Calculated properties

CF3C(O)O adsorbed on Ir(111) was studied in rev-vdW-DF2, where its closest O(ads)–Ir(surf) contact equals 2.11 Å, its intra-adsorbate O–C bond length equals 1.26 Å, its d(C–C) in the adsorbate equals 1.55 Å and its longest intra-adsorbate C-F bond length equals 1.35 Å.